DFT results

RPBE ΔSCF on r2SCAN+rVV10 geometries predicts that a surface W atom (bonded to 10 W, and to F of the adsorbate; level with the adsorbate-free surface's top heavy atom; one of 4 alike) beside reacted NF3 (split into N (on W) and 3 × F (on W)) on pristine W(110) (adsorbed at an areal density of 0.88/nm²) (remark: its lab check passed, but had no case like this; other products may be lower) has a W 4f7/2 core-level binding energy relative to E_F (calibrated against one experimental peak) of 31.38 eV and a W 4f7/2 CLS relative to the substrate component of -0.01 eV.